DFT results

Task: estimate the transition-state theory on rev-vdW-DF2//r²SCAN+rVV10 result for the reaction HfCpCl3 → Hf(C5H5)Cl2* + Cl* (HfCpCl3 = trichloro(cyclopentadienyl)hafnium) on bare Cu(111) (0.88 nm² cell, gas at 10 Pa) (remark: this method missed its lab check on sticking probabilities; the product can fall back, so it assumes a further step that takes 1 s).
Answer: log10 of the net rate per site in s⁻¹ at 150 °C, ignoring competing reactions -5.5, log10 of the net rate per site in s⁻¹ at 250 °C, ignoring competing reactions -7.1, log10 of the net rate per site in s⁻¹ at 350 °C, ignoring competing reactions -8.1 and log10 of the net rate per site in s⁻¹ at 450 °C, ignoring competing reactions -8.9

Q: What does transition-state theory on ωB97M-V//r²SCAN+rVV10 give for the reaction O-H* + HfI4 → O-HfI3* + HI at a full inhibitor layer of ethanol (bound by EtOH + OH* → C2H5O* + H2O; 5.9 per nm²), less one molecule per cell, on a-HfO2 with a surface OH coverage of 6.7 per nm² (1.19 nm² cell, gas at 10 Pa) (remark: not checked against measurements; a lower path may exist; an unconfirmed saddle; one patch of a glass that a learned potential made; with estimated vibrations)?
A: The log10 of the net rate per site in s⁻¹ at 150 °C, ignoring competing reactions is -7.2, the log10 of the net rate per site in s⁻¹ at 250 °C, ignoring competing reactions is -6.2 and the log10 of the net rate per site in s⁻¹ at 350 °C, ignoring competing reactions is -5.6.

Q: What does transition-state theory on rev-vdW-DF2//r²SCAN+rVV10 give for the reaction [C5H4N]* + Mo(NtBu)2(NMe2)2 → NMe2* + [C5H4N]Mo(NtBu)2(NMe2)* (Mo(NtBu)2(NMe2)2 = bis(tert-butylimido)bis(dimethylamido)molybdenum) at a full inhibitor layer of pyridine (bound by pyridine → C5H4N* + ½ H2; 4.6 per nm²) on clean Mo(110) (1.54 nm² cell, gas at 10 Pa) (remark: not checked against measurements; from a constrained structure, not a true saddle; the final products' energy is unknown; with estimated vibrations)?
A: The log10 of the net rate per site in s⁻¹ at 150 °C, ignoring competing reactions is -60.7, the log10 of the net rate per site in s⁻¹ at 250 °C, ignoring competing reactions is -50.4 and the log10 of the net rate per site in s⁻¹ at 350 °C, ignoring competing reactions is -43.3.

Task: estimate the transition-state theory on optB88-vdW//r²SCAN+rVV10 result for the reaction N-H* + HfCp(NMe2)3 → N-Hf(C5H5)(NMe2)2* + HNMe2 (HfCp(NMe2)3 = (cyclopentadienyl)tris(dimethylamido)hafnium) at a full inhibitor layer of CF3COOH (bound by CF3COOH + NH2* → C2O2F3* + NH3; 3.4 per nm²) on amorphous Si3N4 surface with 4.3 NH2 nm⁻² and 4.3 NH nm⁻² (1.16 nm² cell, gas at 10 Pa) (remark: not checked against measurements; from a constrained structure, not a true saddle; its edge-sharing tetrahedra may be unusually reactive; one patch of a glass that a learned potential made; the slab has a lower form; with estimated vibrations).
Answer: log10 of the net rate per site in s⁻¹ at 150 °C, ignoring competing reactions -23.5, log10 of the net rate per site in s⁻¹ at 250 °C, ignoring competing reactions -19.8 and log10 of the net rate per site in s⁻¹ at 350 °C, ignoring competing reactions -17.3

Q: What does transition-state theory on rev-vdW-DF2//r²SCAN+rVV10 give for the reaction O-[C8H11O2Si]* + MoO2Cl2 → O-MoOCl2(O[C8H11O2Si])* at a full inhibitor layer of trimethoxy(phenyl)silane (bound by SiPh(OMe)3 + H* → SiC8H11O2* + CH4O; 2.1 per nm²) on a-SiO2 with a surface OH coverage of 4.1 per nm² (1.45 nm² cell, gas at 10 Pa) (remark: not checked against measurements; one patch of a glass that a learned potential made; the product can fall back, so it assumes a further step that takes 1 s; the slab has a lower form; with estimated vibrations)?
A: The log10 of the net rate per site in s⁻¹ at 250 °C, ignoring competing reactions is -9.6, the log10 of the net rate per site in s⁻¹ at 400 °C, ignoring competing reactions is -10.2 and the log10 of the net rate per site in s⁻¹ at 550 °C, ignoring competing reactions is -10.9.

Q: What does transition-state theory on optB88-vdW//r²SCAN+rVV10 give for the reaction MoCl5 → MoCl4* + Cl* at a full inhibitor layer of hexafluoroacetylacetone (enol) (bound by Hhfac + OH* → C5HO2F6* + H2O; 2.7 per nm²) on amorphous Al2O3 with 7.2 OH per nm² (1.11 nm² cell, gas at 10 Pa) (remark: not checked against measurements; a product has no bond to the surface, and might desorb; a surface atom is drawn up, over an unknown barrier; an unconfirmed saddle; one patch of a glass that a learned potential made; other bonds change too; the product can fall back, so it assumes a further step that takes 1 s; the slab has a lower form; with estimated vibrations)?
A: The log10 of the net rate per site in s⁻¹ at 250 °C, ignoring competing reactions is -16.9, the log10 of the net rate per site in s⁻¹ at 400 °C, ignoring competing reactions is -13.8 and the log10 of the net rate per site in s⁻¹ at 550 °C, ignoring competing reactions is -13.5.

Q: What does transition-state theory on optB88-vdW//r²SCAN+rVV10 give for the reaction [C3H7O]* + HfCp(NMe2)3 → NMe2* + [C3H7O]Hf(C5H5)(NMe2)2 (HfCp(NMe2)3 = (cyclopentadienyl)tris(dimethylamido)hafnium) at a full inhibitor layer of isopropanol (bound by iPrOH → C3H7O* + ½ H2; 4.0 per nm²) on clean W(110) (1.48 nm² cell, gas at 10 Pa) (remark: not checked against measurements; a structure isn't fully relaxed; an inhibitor lifts off the surface, over an unknown barrier; an upper limit; from a constrained structure, not a true saddle; the final products' energy is unknown; the true top may be higher; with estimated vibrations)?
A: The log10 of the net rate per site in s⁻¹ at 150 °C, ignoring competing reactions is -23.6, the log10 of the net rate per site in s⁻¹ at 250 °C, ignoring competing reactions is -20.5 and the log10 of the net rate per site in s⁻¹ at 350 °C, ignoring competing reactions is -18.3.

Q: What does transition-state theory on optB88-vdW//r²SCAN+rVV10 give for the reaction Ru(EtCp)2 → C14H17Ru* + H* (by C-H scission; Ru(EtCp)2 = bis(ethylcyclopentadienyl)ruthenium) at a full inhibitor layer of isopropanol (bound by iPrOH → C3H7O* + ½ H2; 3.8 per nm²) on clean Ru(0001) (1.57 nm² cell, gas at 10 Pa) (remark: not checked against measurements; an unconfirmed saddle; assumes that the H is carried off; the inhibitors move aside, over an unknown barrier; with estimated vibrations)?
A: The log10 of the net rate per site in s⁻¹ at 150 °C, ignoring competing reactions is -5.7, the log10 of the net rate per site in s⁻¹ at 250 °C, ignoring competing reactions is -4.9 and the log10 of the net rate per site in s⁻¹ at 350 °C, ignoring competing reactions is -4.3.

Task: estimate the transition-state theory on rev-vdW-DF2//r²SCAN+rVV10 result for the reaction MoCp2H2 → MoH(C5H5)2* + H* (MoCp2H2 = bis(cyclopentadienyl)dihydridomolybdenum) on clean Pt(111) (1.07 nm² cell, gas at 10 Pa) (remark: this method missed its lab check on sticking probabilities; assumes that the H is carried off; its electronic state is in doubt; the adsorbed molecule has a nearly broken bond; with estimated vibrations).
Answer: log10 of the net rate per site in s⁻¹ at 150 °C, ignoring competing reactions 2.7, log10 of the net rate per site in s⁻¹ at 250 °C, ignoring competing reactions 4.1, log10 of the net rate per site in s⁻¹ at 350 °C, ignoring competing reactions 4.1 and log10 of the net rate per site in s⁻¹ at 450 °C, ignoring competing reactions 4.1

Q: What does transition-state theory on rev-vdW-DF2//r²SCAN+rVV10 give for the reaction Ru(tmm)(CO)3 → Ru(tmm)(CO)2* + CO* (Ru(tmm)(CO)3 = tricarbonyl(trimethylenemethane)ruthenium) at a full inhibitor layer of butanethiol (bound by BuSH → C4H9S* + ½ H2; 6.1 per nm²) on clean Co(0001) (1.47 nm² cell, gas at 10 Pa) (remark: not checked against measurements; from a constrained structure, not a true saddle; other bonds change too; the final products' energy is unknown; the inhibitors move aside, over an unknown barrier; the top may be a constrained point on the way into the layer; with estimated vibrations)?
A: The log10 of the net rate per site in s⁻¹ at 150 °C, ignoring competing reactions is -80.3, the log10 of the net rate per site in s⁻¹ at 250 °C, ignoring competing reactions is -65.2 and the log10 of the net rate per site in s⁻¹ at 350 °C, ignoring competing reactions is -54.9.

Q: What does transition-state theory on r²SCAN+rVV10 give for the reaction [C2H3O2]* + MoO2Cl2 → Cl* + [C2H3O2]MoO2Cl at a full inhibitor layer of acetic acid (bound by AcOH + OH* → C2H3O2* + H2O; 3.4 per nm²), less one molecule per cell, on amorphous WO3 with 4.1 OH/nm² (model of the native oxide on W) (1.46 nm² cell, gas at 10 Pa) (remark: not checked against measurements; from a constrained structure, not a true saddle; one patch of a glass that a learned potential made; with estimated vibrations)?
A: The log10 of the net rate per site in s⁻¹ at 250 °C, ignoring competing reactions is -12.4, the log10 of the net rate per site in s⁻¹ at 400 °C, ignoring competing reactions is -9.7 and the log10 of the net rate per site in s⁻¹ at 550 °C, ignoring competing reactions is -8.0.

Task: estimate the transition-state theory on optB88-vdW//r²SCAN+rVV10 result for the reaction pyridine → C5H4N* + H* (by C-H scission, with the H going to the surface's N) on clean (100)-oriented TiN surface (1.16 nm² cell, gas at 10 Pa) (remark: r2SCAN+rVV10 missed its lab check on sticking probabilities; its electronic state is in doubt; the product can fall back, so it assumes a further step that takes 1 s; with estimated vibrations).
Answer: log10 of the net rate per site in s⁻¹ at 150 °C, ignoring competing reactions -11.8, log10 of the net rate per site in s⁻¹ at 250 °C, ignoring competing reactions -12.0, log10 of the net rate per site in s⁻¹ at 350 °C, ignoring competing reactions -12.2 and log10 of the net rate per site in s⁻¹ at 450 °C, ignoring competing reactions -12.2

Task: estimate the transition-state theory on rev-vdW-DF2//r²SCAN+rVV10 result for the reaction O-[C4H12NSi]* + Ru(EtCp)2 → O-Ru(EtCp)* + [C4H12NSi]EtCp* (Ru(EtCp)2 = bis(ethylcyclopentadienyl)ruthenium) at a full inhibitor layer of bis(dimethylamino)dimethylsilane (bound by SiMe2(NMe2)2 + H* → SiC4H12N* + C2H7N; 2.0 per nm²) on a-TiO2 with a surface OH coverage of 4.1 per nm² (1.46 nm² cell, gas at 10 Pa) (remark: not checked against measurements; one patch of a glass that a learned potential made; the product can fall back, so it assumes a further step that takes 1 s; with estimated vibrations).
Answer: log10 of the net rate per site in s⁻¹ at 150 °C, ignoring competing reactions -36.1, log10 of the net rate per site in s⁻¹ at 250 °C, ignoring competing reactions -32.0 and log10 of the net rate per site in s⁻¹ at 350 °C, ignoring competing reactions -29.2

Q: What does transition-state theory on optB88-vdW//r²SCAN+rVV10 give for the reaction HfCl4 → HfCl3* + Cl* at a full inhibitor layer of (dimethylamino)trimethylsilane (bound by SiMe3(NMe2) + H* → SiC3H9* + C2H7N; 2.8 per nm²) on Cu2O(100) surface bearing 5.6 bridging OH groups per nm², representing the native oxide of copper (1.43 nm² cell, gas at 10 Pa) (remark: not checked against measurements; a product has no bond to the surface, and might desorb; a surface atom is drawn up, over an unknown barrier; with estimated vibrations)?
A: The log10 of the net rate per site in s⁻¹ at 150 °C, ignoring competing reactions is -12.3, the log10 of the net rate per site in s⁻¹ at 250 °C, ignoring competing reactions is -10.3 and the log10 of the net rate per site in s⁻¹ at 350 °C, ignoring competing reactions is -8.9.

Task: estimate the transition-state theory on rev-vdW-DF2//r²SCAN+rVV10 result for the reaction BuSH → SBu* + H* (by S-H scission; BuSH = butanethiol) on hydroxylated m-ZrO2(-111) surface (4.5 bridging OH/nm²) (1.33 nm² cell, gas at 10 Pa) (remark: this method missed its lab check on sticking probabilities; includes a rearrangement of the surface; the product can fall back, so it assumes a further step that takes 1 s).
Answer: log10 of the net rate per site in s⁻¹ at 150 °C, ignoring competing reactions -1.8, log10 of the net rate per site in s⁻¹ at 250 °C, ignoring competing reactions -4.1, log10 of the net rate per site in s⁻¹ at 350 °C, ignoring competing reactions -5.7 and log10 of the net rate per site in s⁻¹ at 450 °C, ignoring competing reactions -6.9

Task: estimate the transition-state theory on optB88-vdW//r²SCAN+rVV10 result for the reaction Ru(tmm)(CO)3 → Ru(tmm)(CO)2* + CO* (Ru(tmm)(CO)3 = tricarbonyl(trimethylenemethane)ruthenium) at a full inhibitor layer of pyridine (bound by pyridine → C5H4N* + H*; 3.8 per nm²) on bare C54-TiSi2(001) (1.57 nm² cell, gas at 10 Pa) (remark: not checked against measurements; from a constrained structure, not a true saddle; the slab has a lower form; the top may be a constrained point on the way into the layer; with estimated vibrations).
Answer: log10 of the net rate per site in s⁻¹ at 150 °C, ignoring competing reactions -23.7, log10 of the net rate per site in s⁻¹ at 250 °C, ignoring competing reactions -19.6 and log10 of the net rate per site in s⁻¹ at 350 °C, ignoring competing reactions -16.8